Computed values

Compound  Symmetry  Case  Theory  Remark  Surface energy γ [J/m2]
trigonal CsF<sub>6</sub>HgNa(11-20) surface  P312  8.9 Å thin film  PBEsol  -  0.20
TaW4Mo  P-3m1  (11-20) surface, 11.2 Å film  WC  doubtful: it includes the strain energy of another functional's geometry  3.39
tetragonal GeLi<sub>2</sub>RaSe<sub>4</sub>(100) surface  I-42m  7.0 Å thin film  N12-SX  doubtful: it includes the strain energy of another functional's geometry  0.33
IrCo4Ni2  R3m  (11-20) surface, 5.1 Å film  MACE-MPA-0 (machine-learned potential)  -  2.39
rhombohedral CuLuO<sub>2</sub>(11-20) surface  R-3m  5.1 Å thin film  HSE06  -  1.20
rhombohedral Au<sub>3</sub>Ca<sub>2</sub>Y<sub>2</sub>(0001) surface  R-3m  16.3 Å thin film  PET-MAD-S 1.6 (machine-learned potential)  -  0.88
Ba2YNbO6  Fm-3m  (110) surface, 5.9 Å film  AM05  doubtful: it includes the strain energy of another functional's geometry  1.22
KAu3Sn3  Pmmn  (100) surface, 11.6 Å film  r2SCAN  -  0.48
orthorhombic B<sub>4</sub>Co<sub>2</sub>Ta(010) surface  Immm  7.8 Å thin film  HSE06  doubtful: it includes the strain energy of another functional's geometry  3.89
hexagonal AlC<sub>2</sub>GeNb<sub>4</sub>(11-20) surface  P-6m2  4.7 Å thin film  PBEsol  -  2.63
orthorhombic Ba<sub>2</sub>IrO<sub>3</sub>(001) surface  Immm  13.3 Å thin film  PBEsol  -  0.51
rhombohedral AgCu<sub>3</sub>Ni<sub>2</sub>Sn<sub>2</sub>(11-20) surface  R-3m  10.7 Å thin film  PBEsol  -  1.17
Sc5RhAu4  P4/mmm  (110) surface, 4.7 Å film  PBEsol  -  1.27
Sc3IrO  R-3c  (10-10) surface, 5.3 Å film  PBEsol  -  1.46
orthorhombic CuNi<sub>2</sub>Ti(100) surface  Pmmn  4.2 Å thin film  AM05  doubtful: it includes the strain energy of another functional's geometry  2.40
Zr2TiN2  C2/m  (010) surface, 9.2 Å film  r2SCAN+SOC  doubtful: it includes the strain energy of another functional's geometry  1.70
Ca8Mg2Rh  C2/m  (001) surface, 6.7 Å film  r2SCAN  -  0.53
trigonal Br<sub>6</sub>KNaTe(11-20) surface  P312  3.7 Å thin film  LDA  doubtful: it includes the strain energy of another functional's geometry  0.35
tetragonal In<sub>4</sub>NbRh<sub>5</sub>(110) surface  P4/mmm  8.6 Å thin film  HISS  doubtful: it includes the strain energy of another functional's geometry  1.60
tetragonal FeNi<sub>3</sub>(100) surface  P4/nmm  7.3 Å thin film  PBEsol  -  2.77
Eu2PBr  R-3m  (10-10) surface, 7.3 Å film  PBEsol  -  0.79
tetragonal Pd<sub>2</sub>Si(100) surface  P4/nmm  9.3 Å thin film  HSE06  doubtful: it includes the strain energy of another functional's geometry  1.33
tetragonal InMg<sub>2</sub>SnSr(100) surface  I4mm  4.7 Å thin film  HISS  doubtful: it includes the strain energy of another functional's geometry  0.78
orthorhombic S<sub>3</sub>SeSnW(110) surface  Imm2  15.3 Å thin film  mBEEF  doubtful: it includes the strain energy of another functional's geometry  0.19
trigonal MgPb<sub>2</sub>Se<sub>3</sub>(10-10) surface  P-3m1  10.8 Å thin film  r2SCAN+SOC  -  0.42
monoclinic ordered Cd<sub>0.6</sub>Hg<sub>0.4</sub>Se<sub>0.4</sub>Te<sub>0.6</sub>(010) surface  Cm  4.5 Å thin film  r2SCAN+SOC  doubtful: it includes the strain energy of another functional's geometry  0.19
monoclinic NbNi<sub>2</sub>Pt<sub>6</sub>(100) surface  C2/m  11.0 Å thin film  PBEsol  -  2.14
orthorhombic Ir<sub>2</sub>Rh(001) surface  Immm  12.1 Å thin film  r2SCAN+SOC  doubtful: it includes the strain energy of another functional's geometry  3.30
Ni5SnAs2  Immm  (001) surface, 11.1 Å film  PBEsol  -  1.31
TiAu2Zn2  Cmcm  (001) surface, 8.6 Å film  r2SCAN  -  1.33
monoclinic Ag<sub>2</sub>In<sub>2</sub>S<sub>5</sub>Zn(010) surface  Cm  7.9 Å thin film  PBEsol+D3  doubtful: it includes the strain energy of another functional's geometry  0.65
RhPt2B  Pmmn  (100) surface, 4.2 Å film  r2SCAN  -  2.30